PBE+D3 gives a neutral S antisite on the N site (SN) in In2NS in No. 166 (28-atom cell, from the pure elements) (remark: doubtful: it includes the strain energy of another functional's geometry) a defect formation energy of -1.2 eV.

MACE-MPA-0 (machine-learned potential) predicts that the neutral Al self-interstitial (Al(i)) in In2AlPAs2 in No. 8 (30-atom cell, from the pure elements) has a defect formation energy of 2.1 eV.

DFT-PBEsol gives a neutral P interstitial in Ga2Al2PAs3 in P3m1 (32-atom cell, from the pure elements) (remark: doubtful: it includes the strain energy of another functional's geometry) a defect formation energy of 2.2 eV.

rev-vdW-DF2 predicts that a neutral Se-site vacancy (VSe) in 2H-tungsten(IV) selenide (24-atom cell, Se-rich) has a defect formation energy of 3.1 eV.

DFT-PBE gives the neutral vacancy (VSi) in elemental silicon in No. 206 (32-atom cell, from the pure elements) a defect formation energy of 1.9 eV. Experiment gives Si (Fd-3m) a vacancy formation energy of 3.6 eV (error 0.5 eV).

SevenNet-l3i5 (machine-learned potential) gives a neutral Li interstitial defect (Li(i)) in ordered Mg0.5Zn0.5O in No. 160 (under +3% of biaxial strain in the (0001) plane ({111} on the underlying cubic axes), 28-atom cell, from the pure elements) a defect formation energy of -0.5 eV.

revPBE+D3(BJ) predicts that a neutral Rb-site vacancy (VRb) in Cs2Rb in No. 69 (27-atom cell, Rb-rich) (remark: doubtful: it includes the strain energy of another functional's geometry) has a defect formation energy of 0.3 eV.

MACE-MPA-0+D3(BJ) (machine-learned potential) gives a neutral Ti-site vacancy (VTi) (site 1 of 2) in Ti3GeO8 in No. 10 (48-atom cell, from the pure elements) a defect formation energy of 13.6 eV.

MACE-MPA-0+D3(BJ) (machine-learned potential) predicts that a neutral Al-site vacancy (VAl) in InGaAlAs3 in No. 44 (30-atom cell, from the pure elements) has a defect formation energy of 2.7 eV.

DFT (LDA) predicts that a neutral Si-site vacancy (VSi) in Co3NiSi8 in No. 221 (24-atom cell, from the pure elements) (remark: doubtful: it includes the strain energy of another functional's geometry) has a defect formation energy of 2.9 eV.

DFT-PBEsol predicts that a neutral In-site vacancy (VIn) (next to 3 As and 1 P) in In3PAs2 in No. 156 (24-atom cell, from the pure elements) (remark: doubtful) has a defect formation energy of 3.2 eV.

revPBE gives a neutral Cd interstitial in inverse spinel Cd2SnO4 in Imma (28-atom cell, from the pure elements) (remark: doubtful: it includes the strain energy of another functional's geometry) a defect formation energy of 2.6 eV.

MEAM (force field) predicts that a neutral Al interstitial in hcp Al in P63/mmc (48-atom cell, from the pure elements) has a defect formation energy of 2.3 eV.

DFT (LDA) gives a neutral W vacancy in 2H-WS2 in P63/mmc (under +2.4% of biaxial strain in the (0001) plane, 24-atom cell, W-rich) (remark: doubtful: it includes the strain energy of another functional's geometry) a defect formation energy of 6.5 eV.

DFT (LDA) gives a neutral Ta vacancy (next to 4 S and 3 Se) in PdTa2S3Se3 in Cm (27-atom cell, from the pure elements) (remark: doubtful: it includes the strain energy of another functional's geometry) a defect formation energy of 6.2 eV.

r2SCAN+D3(BJ) gives a neutral Si antisite on the C site (SiC) (site 2 of 2) in Si6GeC5 in No. 157 (36-atom cell, from the pure elements) (remark: doubtful: it includes the strain energy of another functional's geometry) a defect formation energy of 2.1 eV.